In2GaAl3N6 (Cm), +3% shear strain between [100] and [010]
functional: PBE+D3
remark: doubtful
hole eff. mass (directional harmonic avg.): 1.133 m₀

hexagonal BN (P-6m2)
functional: rev-vdW-DF2
remark: doubtful
hole eff. mass (directional harmonic avg.): 0.932 m₀

Bi2FeAlO6 (R-3), +2% biaxial strain in the (0001) plane, other dimensions held
functional: PBE
remark: doubtful
hole eff. mass (directional harmonic avg.): 2.068 m₀

orthorhombic GeZrTi$_2$O$_8$ (Imm2)
functional: PBEsol
hole eff. mass (directional harmonic avg.): 2.059 m₀

trigonal ordered In$_{0.75}$Ga$_{0.25}$Se (P3m1), uniaxial ε_[0001] = +1%, ε$_⊥$ = 0
functional: LDA
hole eff. mass (directional harmonic avg.): 0.110 m₀
E$_{strained}$ − E$_{unstrained}$: 0.292 meV/atom
axial stress under uniaxial loading (tensile positive): 0.327 GPa

Sr2HfTiO6 (Amm2), -2.4% uniaxial strain along [100]
functional: r²SCAN
hole eff. mass (directional harmonic avg.): 1.314 m₀
E$_{strained}$ − E$_{unstrained}$: 7.053 meV/atom
axial stress under uniaxial loading (tensile positive): -7.032 GPa

orthorhombic CdBaOS (Cmcm)
functional: r²SCAN
hole eff. mass (directional harmonic avg.): 0.722 m₀

monoclinic Mg$_4$CaBaP$_4$ (P2/m), +3% equibiaxial strain in (100), other strain components zero
functional: r²SCAN
hole eff. mass (directional harmonic avg.): 0.395 m₀
E$_{strained}$ − E$_{unstrained}$: 17.86 meV/atom
mean in-plane stress (negative in compression): 3.871 GPa

hexagonal Be$_2$HgS$_3$ (P6$_3$mc)
functional: r²SCAN
hole eff. mass (directional harmonic avg.): 0.636 m₀

Cu2CdTiTe4 (I-42m), +1% uniaxial strain along [110], other dimensions held
functional: PBE
remark: doubtful: the gap is so narrow that the bands may be inverted
hole eff. mass (directional harmonic avg.): 0.475 m₀

orthorhombic Ti$_2$SrBaO$_6$ (Imm2)
functional: PBEsol
remark: doubtful
hole eff. mass (directional harmonic avg.): 1.184 m₀

trigonal MgPb$_2$Se$_2$Te (P-3m1), uniaxial ε_[0001] = +2.4%, ε$_⊥$ = 0
functional: PBEsol
hole eff. mass (directional harmonic avg.): 0.232 m₀
E$_{strained}$ − E$_{unstrained}$: 3.856 meV/atom
axial stress under uniaxial loading (tensile positive): 1.898 GPa